Crystal, Case, Functional, Minimum N-Cu internuclear distance [Å], net Bader charge of the N solute atom [e], Expansion normal to the boundary relative to the clean boundary [Å]
N at the Σ5 (310)[001] symmetric tilt grain boundary in fcc Cu, "interstitial, 1.24 solute atoms per nm²", r²SCAN, 1.95, -1.26, 0.09